With r²SCAN, we obtain for Mg at the Cu(111)/α-quartz SiO2(0001) coincidence interface with O-terminated SiO2 (minimum-energy site, areal solute density 1/0.66 nm⁻², commensurate 4:1 surface cells, θ = 0°, ε(SiO2) = 2.8%, 2.8%) (remark: an idealized interface, with no sites tried inside the SiO2) a nearest O neighbour distance from the Mg solute of 1.88 Å, a Bader charge of solute Mg of 1.74 e and a volume of the Voronoi polyhedron around the Mg solute of 12.4 Å3.